Calculated properties

When GaPO4 (space group Cc) is calculated with r2SCAN0, the magnetization M is 0.0 μ_B/atom.

When NbSiAs (space group P4/nmm) is calculated with DFT (r2SCAN), the magnetization M is 0.0 μ_B/atom.

We ran r2SCAN+rVV10 on CI4 (space group I-42m) and found that its magnetization M is 0.0 μ_B/atom.

We ran DFT (r2SCAN) on monoclinic SrLaMgReO6 (space group P2_1) (remark: the magnetic order is undecided) and found that its magnetization M is 0.2 μ_B/atom.

When Mn2Fe7Co8B2 (space group Cmmm) is calculated with DFT (PBE), the magnetization M is 1.9 μ_B/atom.

We ran DFT (PBE) on ErRuSn (space group P-62m) (remark: 4f moments left out) and found that its magnetization M is 0.0 μ_B/atom.

When orthorhombic intermetallic FeCo2 (space group Pnma) is calculated with DFT (PBE), the magnetization M is 2.1 μ_B/atom.

We ran r2SCANh on NiAs-type manganese selenide and found that its magnetization M is 0.0 μ_B/atom.